Q: What does r2SCAN give for Pt6Al7InSi (No. 1)?
A: The average distance from Al to its 11 nearest neighbors is 2.811 Å.